r2SCAN meta-GGA gives a rhenium substitutional on iridium (Re(Ir)) in A15 Ti3Ir in Pm-3n (1 in every 8 substituted) a density of states within about 0.4 eV of the Fermi level of 1.274 states/eV per atom.
optPBE-vdW predicts that S substituting for O in La2BiO2 in I4/mmm (1 in 10) has a density of states within about 0.4 eV of the Fermi level of 0.202 states/eV per atom.